With transition-state theory on HSE06-D3(BJ)//r2SCAN+rVV10, we obtain for the reaction O-H* + MoO2Cl2 → O-MoO2Cl* + HCl at a full inhibitor layer of acetic acid (bound by AcOH + OH* → C2H3O2* + H2O; 3.4 per nm²), less one molecule per cell, on a-SiO2 slab with 4.1 surface OH per nm² (lateral cell area 1.45 nm², under 10 Pa of gas) (remark: not checked against measurements; an unconfirmed saddle; one patch of a glass that a learned potential made; the slab has a lower form; with estimated vibrations) an Arrhenius E_a of the reaction from the adsorbed state at 400 °C of 0.81 eV, a lg(k/s⁻¹) for the reaction starting from the adsorbed state, 400 °C of 7.1, a log10(k_rev/s⁻¹) at 400 °C of 10.4 and a log10 of the reaction probability at 400 °C of -4.1. With transition-state theory on rev-vdW-DF2//r2SCAN+rVV10, we obtain for the reaction MoO2Cl2 → MoO2Cl* + Cl* at a full inhibitor layer of 1,2,4-triazole (bound by triazole → C2H3N3*; 2.6 per nm²) on bare molybdenum(110) (lateral cell area 1.54 nm², under 10 Pa of gas) (remark: not checked against measurements; with estimated vibrations) an Arrhenius E_a of the reaction from the adsorbed state at 400 °C of 1.35 eV, a lg(k/s⁻¹) for the reaction starting from the adsorbed state, 400 °C of 3.1, a log10(k_rev/s⁻¹) at 400 °C of 1.7 and a log10 of the site-normalised forward rate (s⁻¹) at 400 °C, reverse step neglected of 3.1.